crystal & space group & system & functional & remark & result \\
\hline
alpha-rhombohedral B & - & S substitutional (7-fold site), on 1 of 48 sublattice sites & r²SCAN & - & lattice parameter a 5.033 Å; cell length c 12.50 Å; avg. dopant–NN distance (7 neighbors) 2.094 Å; change in cell volume per atom 4.003 % \\
tetragonal RuSn$_{2}$ & No. 140 & Pt-for-Ru substitution, on 1 of 8 sublattice sites & PBEsol & - & lattice parameter a 6.384 Å; cell length c 5.699 Å; avg. dopant–NN distance (10 neighbors) 2.829 Å; change in cell volume per atom 0.668 % \\
rhombohedral Ba$_{2}$BiO$_{6}$Sb & - & Zn-for-Bi substitution, on 1 of 4 sublattice sites & r²SCAN & - & lattice parameter a 5.988 Å; cell length c 14.61 Å; avg. dopant–NN distance (6 neighbors) 2.206 Å; change in cell volume per atom -3.790 % \\
cubic H$_{6}$PtRb$_{2}$ & No. 225 & - & PBEsol & - & lattice parameter a 8.425 Å \\
monoclinic O$_{3}$PbTi & No. 11 & - & HSE06 & - & lattice parameter a 6.231 Å; unit-cell parameter b 3.834 Å; cell length c 6.823 Å \\
CaC2-type BaO$_{2}$ & - & Si-for-O substitution, on 1 of 16 sublattice sites & r²SCAN & - & lattice parameter a 3.878 Å; cell length c 7.087 Å; mean distance between the dopant and the closest atom 1.654 Å; change in cell volume per atom 7.059 % \\
tetragonal AgMg$_{4}$Sc$_{3}$ & No. 123 & Hf-for-Sc substitution (14-fold site), on 1 of 12 sublattice sites & r²SCAN & - & lattice parameter a 3.491 Å; cell length c 14.29 Å; avg. dopant–NN distance (14 neighbors) 3.268 Å; change in cell volume per atom -0.703 % \\
orthorhombic ordered Cs$_{0.2}$Rb$_{0.8}$I & No. 71 & - & HSE06 & - & lattice parameter a 5.312 Å; unit-cell parameter b 7.537 Å; cell length c 26.61 Å; ρ$_{calc}$ 3.458 g cm⁻³; average nearest-neighbor distance ⟨d$_{NN}$⟩ 3.725 Å; minimum interatomic distance 3.705 Å \\
monoclinic AlAs$_{2}$Ga$_{3}$N$_{2}$ & No. 8 & - & r²SCAN & - & lattice parameter a 13.47 Å; unit-cell parameter b 3.547 Å; cell length c 6.187 Å \\
hexagonal Fe$_{3}$SiY$_{2}$ & No. 194 & Ti-for-Y substitution, on 1 of 12 sublattice sites & PBEsol & doubtful & lattice parameter a 5.068 Å; cell length c 8.097 Å; avg. dopant–NN distance (16 neighbors) 2.927 Å; change in cell volume per atom -1.661 % \\
MoAl5 & P6322 & Ti substituting for Al (site 3 of 3), 1 in 30 & r²SCAN & - & lattice parameter a 4.885 Å; cell length c 8.837 Å; avg. dopant–NN distance (12 neighbors) 2.789 Å; change in cell volume per atom 0.375 % \\
cubic InPd$_{3}$ & No. 221 & - & r²SCAN & - & lattice parameter a 3.999 Å; ρ$_{calc}$ 11.27 g cm⁻³; average nearest-neighbor distance ⟨d$_{NN}$⟩ 2.828 Å; minimum interatomic distance 2.828 Å \\